Simulation summary

bare noncrystalline Al₂O₃, reaction SiMe3(NMe2) → SiC4H12N* + CH3* (SiMe3(NMe2) = (dimethylamino)trimethylsilane), 1.11 nm² cell by optB88-vdW//r2SCAN+rVV10 (remark: not checked against measurements; one patch of a glass that a learned potential made) → ΔE_rxn (separated reactants → adsorbed products) -2.54 eV
amorphous Ga-Zn oxide (Ga:Zn = 5:1), Ga atom (neighbours O at 1.85, 1.86 and 1.88 Å; H at 1.69 and 1.76 Å; nearest metal Ga at 2.86 Å; 1.64 Å from the defect) at an O vacancy holding two H (charge 0; as two H on metals; the missing O was bonded to 3 Ga; nearest metals Ga at 1.6 Å, Ga at 2.0 Å, Ga at 2.1 Å, Ga at 3.5 Å and Ga at 3.5 Å) by LAK on r2SCAN geometries (remark: such values missed their lab check; a learned potential made the glass) → NQCC C_Q for Ga-71 -11.2 MHz, quadrupole asymmetry parameter η 0.54
monoclinic HfO2 (space group P21/c), C on O's site next to S on O's site, charge +1, at a 3-fold site of O, C1 symmetry, local vibrational mode: the only one, shared by the defect's C and S by r2SCAN (remark: may lie within the host's longitudinal optical band) → fractional contribution of the defect's carbon atom to the kinetic energy of the mode 0.76, fractional contribution of the defect's sulfur atom to the kinetic energy of the mode 0.19
Cu₂O(100) with 5.6×10¹⁴ cm⁻² bridging OH (copper native oxide model), reaction O-H* + MoCp2H2 → O-MoH2(C5H5)* + CpH (with that O pulled off the surface; MoCp2H2 = bis(cyclopentadienyl)dihydridomolybdenum), 1.43 nm² cell, gas at 10 Pa by transition-state theory on r2SCAN+rVV10 (remark: this method missed its lab check on sticking probabilities; other bonds change too; with estimated vibrations) → log10(k_−1/s⁻¹) for the reverse step at 250 °C 4.8
gaseous Ru(EtCp)Me(CO), name: carbonyl(ethylcyclopentadienyl)(methyl)ruthenium by ωB97M-V without VV10//ωB97X-D3(BJ) (remark: not checked against measurements) → orientationally averaged static electronic polarizability 20.8 Å3
one antimony atom on an unsupported 1T-HfSe₂ monolayer with two selenium vacancies, one on each side, at the closest possible distance by RPBE on r2SCAN+rVV10 geometries (remark: the same calculation in r2SCAN+rVV10 missed its lab check; may not be converged; the empty opening is metastable) → E_sheet + E_free atom − E_sheet+atom at the most stable site 3.39 eV, saddle-point energy for permeation relative to the free atom -1.90 eV, ΔE at the most stable site, relative to an adatom on the defect-free sheet -3.35 eV, ETS for penetration vs. adatom on the pristine sheet -1.87 eV
C_i at the tetragonal MoSi₂(110)/N-terminated WC-type TaN(0001) coincidence-lattice interface, most stable site, one solute atom per 0.71 nm², matched at 4:9 surface cells, rotated by 0.1°, TaN strained by 2.8% and 2.5% by r2SCAN (remark: an idealized interface, with no sites tried inside the TaN) → distance between the carbon solute and its closest nitrogen neighbor 1.35 Å, Q_Bader(C solute) -0.15 e, V_Voronoi of the C solute 11.5 Å3
amorphous phase of In-Ga-Zn-O with 10:1:1 cation stoichiometry, O atom (bonded to 4 In; 3.07 Å from the defect) at interstitial H (charge -1; as H on metal; nearest metals In at 1.8 Å, In at 2.1 Å, In at 2.9 Å, In at 2.9 Å and In at 3.2 Å) by r2SCAN (remark: not checked against measurements; a learned potential made the glass; usually not the lowest form at this charge; without the cell's charged background, about 0.2 eV higher per unit of positive charge; with the core hole its sign may differ) → initial-state O 1s core-level binding energy shift relative to the O average in the defect-free film 0.30 eV, O 1s binding energy shift without final-state effects, relative to the same atom in the absence of the defect 0.43 eV
β-Ga₂O₃ (space group #12), N_O, charge 0, spin 1/2, on the O site with 3 Ga at a mean 1.87 Å, about Cs symmetry, nucleus: Ga with 5 O at 1.95 to 2.11 Å and 1 N at 1.96 Å, 1.96 Å from the atom with the most spin by r2SCAN on HSE06 geometries (remark: the isotropic part lacks core polarization; in a test radical the isotropic part was over 25% off the all-electron value) → isotropic hyperfine parameter a(⁶⁹Ga) -116 MHz, Ga-69 dipolar hyperfine constant A_dip (A∥ = A_iso + 2A_dip) 2.05 MHz
the reaction Ti(CH3CH(CH3)O)4(g) + Al(C2H5)3(g) → TiAl(s) + 2 CH3CH2CH3(g) + 2 CH3CHCH2(g) + C2H4(g) + 4 CO(g) + 11/2 H2(g) by rev-vdW-DF2 (remark: this method missed its lab check, putting depositions too far uphill) → reaction energy (electronic) 12.22 eV, ΔG at 200 °C with each gas at 1 bar 2.30 eV, ΔG at 300 °C with each gas at 1 bar 0.57 eV, ΔG at 400 °C with each gas at 1 bar -1.15 eV
BCl₃/Ir(111), clean surface, coverage 0.98 per nm², intact by r2SCAN+rVV10 (remark: at best metastable, as a reacted form is lower in r2SCAN+rVV10) → shortest Cl_ads–Ir_surf bond distance 2.42 Å, shortest B_ads–Ir_surf bond distance 2.12 Å, largest Δr(B–Cl) upon adsorption 0.231 Å
Al3Sc (space group Pm-3m), off-center F on Al's site by r2SCAN → relaxation volume V_rel calculated with a supercell of 216 lattice sites 5.5 Å3, shortest defect–Al distance 1.82 Å, off-center displacement of the F defect atom 1.29 Å, QTAIM charge of the F defect atom -0.99 e
adsorbate-free Cu(111), Ga atom (bonded to C, and to 3 Cu of the surface) of intact adsorbed GaMe, coverage 1.14 per nm² by RPBE ΔSCF on r2SCAN+rVV10 geometries (remark: not checked against measurements) → core-level Ga 2p3/2 binding-energy shift (relative to Ga bonded to C in gaseous GaMe, after adding the adsorbate-free surface's work function) -3.02 eV
Mo_i in amorphous Ta₄N, relaxed from the largest voids, mean over sites by RPBE on r2SCAN geometries (remark: not checked against measurements; a learned potential made the glass) → E_sol vs. bulk Mo 0.41 eV
cubic AlP, Sn_Al, with the pure elements as reservoirs by r2SCAN with HSE06 band edges (remark: not checked against measurements) → defect formation energy at mid-gap 1.33 eV, energetically most favorable charge state, Fermi level halfway between VBM and CBM 1 e
a free-standing (-111) film of 6 cation layers cut from monoclinic (P21/c) ZrO2, bare, doped with 2 Gd for Zr and 1 O vacancy per 44 Å² cell, dopants in the middle layers by r2SCAN+rVV10 (remark: not checked against measurements; the k-mesh can miss a band edge; 4f levels left out) → IP (surface with the higher vacuum level) 6.86 eV, ionisation energy I measured to the lower of the slab's two vacuum levels 6.40 eV, electron affinity (EA) at the higher-vacuum-level face 3.31 eV, electron affinity χ at the face with the lower vacuum level 2.85 eV, calculated band gap (counting any surface states) 3.55 eV